wurtzite MgS by DFT (LDA) -> theoretical energy band gap 3.35 eV
IrRhIn2 (space group P4/mmm) by optB88-vdW -> theoretical energy band gap 0.00 eV
epsilon-Bi2O3, -1.5% biaxial strain in the (100) plane by DD-r2SCANH -> theoretical energy band gap 3.77 eV; vs expt.: unstrained Bi2O3 (α, monoclinic, P21/c): band gap 2.85 eV
In3AlP2N2 (space group Cmm2) by DFT-PBEsol -> theoretical energy band gap 0.00 eV
Mg2Sc3Cu (space group P4/mmm) by DFT-HSE06 -> theoretical energy band gap 0.00 eV
wurtzite CdSe (space group P63mc), at 0.5 GPa by DFT-HSE06 -> theoretical energy band gap 1.59 eV; vs expt.: CdSe (hexagonal, P63mc) at ambient pressure: band gap 1.75 eV
Cd3Zn4Te7 (space group R3m) by DFT-HSE06 -> theoretical energy band gap 1.68 eV
Sr2SSe (space group P4/mmm) by SCAN0 -> theoretical energy band gap 4.20 eV
MnZrO3 (space group R-3) by BLYP -> theoretical energy band gap 2.06 eV
Mg3SSe2 (space group Immm), -2% biaxial strain in the (001) plane by r2SCAN+rVV10 -> theoretical energy band gap 2.42 eV
Mg3In2Se6 (space group R3) by LDA+U -> theoretical energy band gap 0.90 eV
TaPtS3Se (space group P3m1) by HISS+SOC -> theoretical energy band gap 0.00 eV
CaCrMnP2 (space group I-4m2), -3% biaxial strain in the (100) plane by DFT-r2SCAN -> theoretical energy band gap 0.00 eV
TiPd7 (space group I4/mmm), -1.2% biaxial strain in the (100) plane by DFT-HSE06 -> theoretical energy band gap 0.00 eV
SiTe (space group Cmc21), -3% biaxial strain in the (010) plane, other dimensions held by r2SCAN+D3(BJ) -> theoretical energy band gap 0.55 eV; vs expt.: unstrained SiTe (amorphous): optical gap 1.24 eV (mobility edge to mobility edge transition, pump-probe reflectivity)
WMo2O8 (space group P-3m1), -1.5% biaxial strain in the (0001) plane by rVV10 -> theoretical energy band gap 0.00 eV
Ga4Al3N5AsP (space group Cm) by DFT-r2SCAN -> theoretical energy band gap 0.00 eV
SrHg3Ga (space group I4mm), +1.5% uniaxial strain along [100], other dimensions held by DFT-HSE06 -> theoretical energy band gap 0.00 eV
Ti2Hf3WC3 (space group P3m1) by DFT-HSE06 -> theoretical energy band gap 0.00 eV
InAlPAs (space group P3m1), -4.5% uniaxial strain along [1-100], other dimensions held by DFT-HSE06 -> theoretical energy band gap 1.79 eV
MnNiF6 (space group R-3) by TASK -> theoretical energy band gap 1.13 eV
IrNiSb (space group P4/nmm) by r2SCAN+rVV10 -> theoretical energy band gap 0.00 eV
K2CaCdP2 (space group P-4m2) by DFT (LDA) -> theoretical energy band gap 1.13 eV
InGa3Al2N6 (space group Cm) by DFT-HSE06 -> theoretical energy band gap 2.82 eV